Simulation summary

We ran rev-vdW-DF2 on CuAsTe [Pnma] and found that its density is 5.89 g cm⁻³, its formation energy with respect to competing phases is 17 meV atom⁻¹ and its N(E_F) is 0.21 per eV per atom.